First-principles data

Crystal & Symmetry & Method & Cell volume per atom [Å³/atom] \\
\hline
Sc3In2Te6 & C2/m & PBEsol & 30.1 \\